Calculations on the band of the O-H stretch of OH bonded to Hf (one mode per cell) at the reacting site before the step O-H* + O-Hf(OH)3* → (O)2Hf(OH)2* + H2O (earlier: HfCl4 binds at O-H and loses Cl as HCl, then H2O replaces the grafted group's Cl with OH, releasing HCl (three times)) on hydroxylated (-111) face of monoclinic-phase HfO2 with singly coordinated OH at 2.3 nm⁻² and bridging OH at 2.3 nm⁻² (lateral cell size 1.3 nm²) with PBEsol (remark: not checked against measurements) yield an out-of-plane IR intensity per cell of 130 km/mol.

Calculations on the band of the bend of OH bonded to Sn (the lower in wavenumber of 2 such; 2 modes per cell) at the reacting site before the step Sn-O-H* + HfCl4 → Sn-O-HfCl3* + HCl (earlier: SnCl4 binds at O-H and loses Cl as HCl, then H2O replaces the grafted group's Cl with OH, releasing HCl (three times)) on Q³ α-cristobalite SiO2(101) surface (4.9 SiOH nm⁻²) (lateral cell size 1.6 nm²) with PBEsol (remark: not checked against measurements; rough, from few k-points) yield an IR intensity per cell summed over both in-plane directions of 95 km/mol.

Calculations on the band of the skeletal bend at N bonded to two C, Ge and Hf (mixed with the Ge-N stretch of N bonded to two C, Ge and Hf; skeletal bend at Hf bonded to two Ge and three N; one mode per cell) at the reacting site after the step Hf(NMe2)4 → Hf(NMe2)3* + NMe2* on Ge(100)-p(2×2) (clean, buckled dimers) (lateral cell size 1.3 nm²) with rev-vdW-DF2 (remark: not checked against measurements; the product may have lower forms) yield an out-of-plane IR intensity per cell of 2.9 km/mol.

With r2SCAN+rVV10, we obtain for the band of the Hf-Cl stretch of Cl bonded to Hf (the higher in wavenumber of 2 such; one mode per cell) at the reacting site before the step O-H* + O-HfCl3* → (O)2HfCl2* + HCl (earlier: HfCl4 binds at O-H and loses Cl as HCl) on a-InGaZnO4 (6.9 OH/nm²) (lateral cell size 1.2 nm²) (remark: not checked against measurements; one small patch, and a learned potential made the glass) an out-of-plane IR intensity per cell of 31 km/mol.

With r2SCAN+rVV10, we obtain for the band of the Si-H stretch of SiH bonded to three Si (one mode per cell) at the reacting site before the step SiH2Cl* → SiH* + HCl(g) (at two bonded surface atoms (Ge-SiH2Cl and Ge-H)) on otherwise H-covered Si(110) (1.3 nm² cell) (remark: not checked against measurements) an out-of-plane IR intensity per cell of 10 km/mol.

With PBEsol, we obtain for the band of the antisymmetric N-H stretch of weakly hydrogen-bonded NH2 bonded to Si (one mode per cell) at the reacting site after the step N-H* + Hf(NMe2)4 → N-Hf(NMe2)3* + HNMe2 on β-Si3N4(10-10) with 4.5 NH2 and 4.5 NH per nm² (1.3 nm² cell) (remark: not checked against measurements; the product may have lower forms) an out-of-plane IR intensity per cell of 2.6 km/mol.

Calculations on the band of the skeletal bend at N bonded to two C and two W (mixed with the rock of CH3 bonded to N; symmetric W-N stretch of N bonded to two C and two W; the higher in wavenumber of 2 such; one mode per cell) at the reacting site after the step SiMe3(NMe2) → SiMe3* + NMe2* on W(110), with half a layer of O in threefold hollows (2×1) (1.1 nm² cell) with rev-vdW-DF2 (remark: not checked against measurements; the product may have lower forms) yield an out-of-plane IR intensity per cell of 0.2 km/mol.

Calculations on the band of the symmetric Ru-N stretch of N bonded to two C and two Ru (mixed with the motion of the slab's own bonds; one mode per cell) at the reacting site before the step NMe2* → MeN=CH2* + H* (earlier: NMe2 is adsorbed alone) on bare Ru(0001) (1.0 nm² cell) with rev-vdW-DF2 (remark: not checked against measurements) yield an out-of-plane IR intensity per cell of 1.4 km/mol.

With PBEsol, we obtain for the band of the O-H stretch of OH bonded to two Al (one mode per cell) at the reacting site after the step O-H* + O-Hf(OH)3* → (O)2Hf(OH)2* + H2O (earlier: HfCl4 binds at O-H and loses Cl as HCl, then H2O replaces the grafted group's Cl with OH, releasing HCl (three times)) on hydroxyl-covered (0001) face of alpha-Al2O3 with 15.3 bridged OH groups/nm² (lateral cell size 1.4 nm²) (remark: not checked against measurements; the product may have lower forms; rough, from few k-points) an IR intensity per cell summed over both in-plane directions of 23 km/mol.

With rev-vdW-DF2, we obtain for the band of the symmetric Rh-C stretch of CH3 bonded to two Rh (one mode per cell) at the reacting site after the step AlMe3 → AlMe2* + Me* on Rh(111) (clean) (lateral cell size 1.0 nm²) (remark: not checked against measurements; the product may have lower forms) an out-of-plane IR intensity per cell of 0.2 km/mol.

Calculations on the band of the C-C stretch of CH bonded to two C and Ru (the higher in wavenumber of 2 such; 2 modes per cell) at the reacting site after the step RuCp2 → Ru(C5H5)* + C5H5* on Ir(111) (clean) (lateral cell size 1.0 nm²) with r2SCAN+rVV10 (remark: not checked against measurements; the product may have lower forms) yield an out-of-plane IR intensity per cell of 0.3 km/mol.

With rev-vdW-DF2, we obtain for the band of the umbrella of CH3 bonded to N (2 modes per cell) at the reacting site before the step NMe2* → MeN=CH2* + H* (earlier: NMe2 is adsorbed alone) on Mo(110) (clean) (lateral cell size 1.1 nm²) (remark: not checked against measurements) an out-of-plane IR intensity per cell of 1.0 km/mol.